Within DFT (LDA), a (11-20) film of Fe6Co (about 10 Å thick ({321} on the underlying cubic axes), with Al for the outermost Fe) is found to have a net magnetic moment of 1.84 μB/atom. The point defect Ti(Co)⁰ in Ti2CrCo in P4/mmm, no. 123 (32-atom cell, from the pure elements) was studied in DFT (PBEsol), where its formation energy equals 1.40 eV. Within DFT (r2SCAN), the point defect W(Mo) (site 1 of 3) in HfMoN2 in P312, no. 149 (1 in 9) is found to have a lattice constant a of 5.112 Å, a lattice constant c of 5.783 Å, a mean distance from the doped site to its 6 nearest neighbours of 2.210 Å and a change in volume per atom of 0.001 %. SnGeSi10 in P3m1, no. 156 was studied in BEEF-vdW, where its calculated gap between filled and empty levels equals 0.101 eV. Within DFT (LDA), the point defect Co(Sc)⁰ in ScCoBN in P4/nmm, no. 129 (32-atom cell) is found to have a density of states within about 0.4 eV of the Fermi level of 0.472 states/eV per atom, a spin polarisation near the Fermi level of -7.89 % and a largest spin moment on one atom of 2.035 μB. Within DFT (PBEsol), the Nb2Ru3Al (1 1 0) surface in P4/mmm, no. 123 (4.4 Å film) is found to have a density of states within about 0.2 eV of the Fermi level of 0.839 states/eV per atom. The point defect Cd(Co) (14-fold site) in antiperovskite tetracobalt nitride (12.5% Cd) was studied in DFT (PBEsol), where its mean distance from the doped site to its 2 nearest neighbours equals 2.533 Å and its change in volume per atom equals 7.003 %. Within PBEsol+DMFT, the (010) surface of MgY3Ir2RhZn2 in Amm2 (6.2 Å film) is found to have a largest lasting moment of a d shell in the paramagnet of 0.031 μB, a largest instantaneous moment of a d shell of 1.026 μB and a mass enhancement of the quasiparticles of 1.010. Within hybrid DFT (HSE06), a neutral He interstitial in SrPtWO6 in P312 (27-atom cell) is found to have a calculated widest gap near the Fermi level of 3.494 eV and a calculated gap between filled and empty levels of 3.494 eV. Within r²SCAN+D3(BJ)-ATM, the point defect V(Zr)⁰ in a sheet of HfZrS4 (24-atom cell) is found to have an ionization energy of 6.63 eV. Within hybrid DFT (HSE06), the MgHfN2 (10-10) surface in R-3m, no. 166 (5.5 Å film) is found to have a calculated band gap of 0.31 eV. Within DFT (PBEsol), a neutral Ni-on-Hf antisite in Hf3Zr3NiSb2 in P31m (27-atom cell) is found to have a density of states within about 0.4 eV of the Fermi level of 0.712 states/eV per atom. The point defect Ti(Ge)⁰ in Ti6PtGe2 in P-62m, no. 189 (27-atom cell) was studied in r²SCAN+rVV10, where its density of states within about 0.4 eV of the Fermi level equals 0.957 states/eV per atom. I substituting for Cl (site 2 of 2) in InClBr2 in P1 (1 in 8) was studied in rVV10, where its substitution energy equals 0.63 eV. The point defect B(C) (next to 3 Mo and 1 Ta) in TaMoSiC3 in P3m1, no. 156 (1 in 12) was studied in DFT (r2SCAN), where its lattice constant a equals 3.194 Å, its lattice constant c equals 8.473 Å, its mean distance from the doped site to its 4 nearest neighbours equals 2.133 Å and its change in volume per atom equals 0.694 %. the Ti4SnN2O (11-20) surface in P-6m2, no. 187 (7.6 Å film) was studied in DFT (PBEsol), where its density of states within about 0.2 eV of the Fermi level equals 0.634 states/eV per atom. Within DFT (r2SCAN), Ga6NP5 in C222, no. 21 is found to have a lattice constant a of 5.304 Å, a lattice constant b of 15.81 Å and a lattice constant c of 5.295 Å. Nb2WMo2S10 in Cm, no. 8 was studied in rVV10, where its formation energy equals -1.03 eV/atom. MgZr2Mo in P4/mmm, no. 123 was studied in DFT (LDA), where its calculated band gap equals 0.00 eV. Within DFT (LDA), Pt substituting for Pd (site 1 of 3) in Pd4NiCuSn2 in Pmmm (25% Pt) is found to have a density of states within about 0.4 eV of the Fermi level of 0.404 states/eV per atom. the PbMn2Cl6 (11-20) surface in P-31m, no. 162 (6.4 Å film) was studied in DFT (PBEsol), where its net magnetic moment equals 1.11 μB/atom. Within DFT (LDA), the (0 0 1) surface plane of tin monosulfide (SnS) in P4/nmm, no. 129 (11.5 Å film) (remark: doubtful: it includes the strain energy of another functional's geometry) is found to have a surface energy of 0.32 J/m2. Within DFT (PBEsol), Ru3Rh2CoAl6 in Immm (remark: without LO-TO splitting) is found to have a highest zone-center phonon frequency of 372 cm-1. Within hybrid DFT (HSE06), the SrAu2P (1 0 0) surface in I-4m2, no. 119 (6.5 Å film) is found to have a density of states within about 0.2 eV of the Fermi level of 0.309 states/eV per atom. Within vdW-DF-C09, a sheet of GaTeSiAs in P3m1 (4 layers) (remark: doubtful) is found to have a calculated smallest direct gap of 0.275 eV. Within WC, a (11-20) film of KIrS2 (about 11 Å thick (on the ordered crystal's own axes), with Cs for the outermost K) is found to have an ionization energy of 2.55 eV. the Ti2NbCo3 (0 0 1) surface in Imma, no. 74 (17.6 Å film) was studied in DFT (PBEsol), where its surface energy equals 2.52 J/m2. Within HISS, the (100) surface of In5P2AsSb2 in Imm2 (4.4 Å film) is found to have an ionization energy of 5.71 eV. Within hybrid DFT (HSE06), WMo2SnS8 in P3m1 is found to have a density of states within about 0.4 eV of the Fermi level of 0.019 states/eV per atom. Within optB88-vdW, Fe substituting for Sn (7-fold site) in Ru3Sn7 in Im-3m (1 in 28) (remark: doubtful: it includes the strain energy of another functional's geometry) is found to have a substitution energy of 1.69 eV. A neutral Pt-on-Mn antisite in BaMnPtO6 in P312 (54-atom cell) was studied in SCAN+rVV10, where its calculated gap between filled and empty levels equals 0.128 eV. Within hybrid DFT (HSE06), the (101) surface of MgLa2Cu2 in P4/mbm (3.5 Å film) (remark: doubtful: it includes the strain energy of another functional's geometry) is found to have a surface energy of 1.03 J/m2.